DFT results

Zr2Cr3Bi (space group P21/m), double counting: fixed, bands: pbesol, kelvin: 600; PBEsol+DMFT at 600 K with a fixed double counting; DMFT magnetic-ion character of the band-edge states (lesser of the two edge values, 0 if there is no gap or a broad band defines it) 0.00 %
Ag2CdSnTe2Se2 (space group #42); HSEsol; theoretical band-gap energy 0.4 eV
ScNbF7 (space group Imma); r2SCAN+rVV10; formation enthalpy -3.7 eV atom⁻¹
Rb2SnO2S (space group #63); r2SCAN+rVV10; formation enthalpy -1.7 eV atom⁻¹
ScVMoO7 (space group #2); r2SCAN+rVV10; V/N 15 Å^3/atom
Ti3Ag2Ge3 (space group P21/m); DFT (r2SCAN); theoretical band-gap energy 0.0 eV
Tc5RuSb (space group P-1); DFT (r2SCAN); net magnetic moment μ 0.0 μ_B/atom
indium(II) selenide(1 1 0) (space group #84); r2SCAN+rVV10; specific surface energy 0.4 J/m²
Ca4MgO5 (space group #12); r2SCAN+U; formation enthalpy -3.2 eV atom⁻¹
Nb6WBi(1 1 1) (space group #210); DFT (r2SCAN); vacuum work function 3.8 eV
ZrIr4S8 (space group #164); r2SCAN+rVV10; theoretical band-gap energy 0.2 eV
CoNi4Pt (space group Cmmm); DFT (r2SCAN); largest site-resolved magnetic moment 2.07 Bohr magnetons; μ_0M_s 0.93 T; absolute value of the spin polarization at E_F 65 %; FM stabilisation energy against the most favourable competing order 44 meV per magnetic atom
FeScSb2O6 (space group #1); r2SCAN+U+rVV10; V/N 14 Å^3/atom
scandium monoantimonide (space group #194); DFT (r2SCAN); ρ 5.38 g/cm3; cohesive energy 4.41 eV atom⁻¹; total DOS at the Fermi energy 0.167 per eV per atom [expt.: ScSb (Fm-3m): cohesive energy 774 kJ/mol (heats of formation)]
SnSi5 (space group #44); DFT (r2SCAN); formation enthalpy 0.1 eV atom⁻¹
NdInVN3 (space group #129); DFT (r2SCAN); ρ 6.85 g/cm3; energy above the lowest-energy combination of other phases 127 meV per atom; total DOS at the Fermi energy 0.14 per eV per atom